DFT results

formula & space group & system & method & remark & result \\
\hline
In2WO6 & I-42m & - & DFT (LDA) & - & hole mass (harmonic mean over directions) 1.512 m_e; shear modulus (Hill average) 47.12 GPa; Young's modulus (Hill average) 128.8 GPa; elastic constant C11 193.8 GPa; elastic constant C12 155.3 GPa \\
Kr & P6$_{3}$/mmc, No. 194 & ε = +2% along [1$\bar{1}$00], all other strain components zero & DFT-r2SCAN & doubtful & hole mass (harmonic mean over directions) 3.274 m_e \\
HfZrTiPtS$_{8}$ & P2/m, No. 10 & - & SOGGA11 & - & hole mass (harmonic mean over directions) 0.318 m_e; median energy of the optical transitions 2.961 eV \\
CdI2-type SiS$_{2}$ & P$\bar{3}$m1, No. 164 & - & rev-vdW-DF2 & - & hole mass (harmonic mean over directions) 0.499 m_e \\
LuHfNO$_{2}$ & Imma, No. 74 & - & WC & - & hole mass (harmonic mean over directions) 0.343 m_e \\
Au3VSSe3 & R3m & - & DFT-PBEsol & - & hole mass (harmonic mean over directions) 0.387 m_e; shear modulus (Hill average) 16.56 GPa; Young's modulus (Hill average) 43.31 GPa; elastic constant C11 56.90 GPa; elastic constant C12 24.24 GPa \\
Sn$_{2}$H$_{2}$Cl$_{4}$ & P2$_{1}$/c, No. 14 & under 1 GPa & TM & - & hole mass (harmonic mean over directions) 1.800 m_e \\
GeS2 & P42/nmc & - & r2SCAN+D3(BJ) & - & hole mass (harmonic mean over directions) 1.116 m_e \\
Mg$_{2}$YSbO$_{6}$ & R3, No. 146 & [0001]–[1$\bar{1}$00] shear strain: +3.6% & DFT-PBEsol & doubtful & hole mass (harmonic mean over directions) 3.404 m_e \\
RbLiGeF$_{6}$ & P312, No. 149 & - & DFT-r2SCAN & doubtful & hole mass (harmonic mean over directions) 7.916 m_e \\
Cs$_{6}$TaNbTe$_{8}$ & P$\bar{4}$3m, No. 215 & - & DFT-r2SCAN & - & hole mass (harmonic mean over directions) 1.144 m_e; median energy of the optical transitions 4.616 eV \\
KLuS$_{2}$ & P6$_{3}$/mmc, No. 194 & - & DFT-r2SCAN & - & hole mass (harmonic mean over directions) 0.628 m_e; shear modulus (Hill average) 32.85 GPa; Young's modulus (Hill average) 81.05 GPa; elastic constant C11 103.4 GPa; elastic constant C12 30.91 GPa \\
BaTiO$_{3}$ & Amm2, No. 38 & [001]–[010] shear strain: +3.6% & TASK & doubtful & hole mass (harmonic mean over directions) 1.298 m_e \\
In$_{2}$Ge$_{2}$O$_{5}$ & P$\bar{3}$m1, No. 164 & - & DFT (LDA) & doubtful: the gap is so narrow that the bands may be inverted & hole mass (harmonic mean over directions) 1.129 m_e \\
AgAlGeO4 & I-4 & +1.2% biaxial strain in the (001) plane & HLE17 & doubtful & hole mass (harmonic mean over directions) 4.501 m_e \\
CaTlInPbBr$_{6}$ & R3, No. 146 & - & SCAN & - & hole mass (harmonic mean over directions) 5.771 m_e \\